Simulation summary

Within transition-state theory on r²SCAN-D4//PBE0-D3(BJ), the gas-phase reaction Ni(dmamp)2 + H2O → Ni(OH)(dmamp) + Hdmamp (dmamp: 1-dimethylamino-2-methyl-2-propoxo) (remark: not checked against measurements; the saddle lies below the separated products; a ground state's spin is unsure; the program warned about an electronic state; the products need a change of spin; the barrier from the reactants' complex may be much higher) is found to have a log10 of the rate per molecule in s⁻¹ under 100 Pa of the co-reactant (200 °C) of -1.7, a log10 of the rate per molecule in s⁻¹ under 100 Pa of the co-reactant (300 °C) of -0.9 and a log10 of the rate per molecule in s⁻¹ under 100 Pa of the co-reactant (400 °C) of -0.4.
Within r2SCAN meta-GGA, a native O interstitial complexed with H in an interstitial position in alpha-quartz O₂Si in P3₂21 (charge -1, C1 symmetry, atom: the defect's H, with 1 O as neighbours) is found to have a single-atom (Einstein) wavenumber (stiffest axis, with all other atoms held) of 3737 cm-1, a single-atom (Einstein) wavenumber (middle axis, with all other atoms held) of 1011 cm-1 and a single-atom (Einstein) wavenumber (softest axis, with all other atoms held) of 553 cm-1.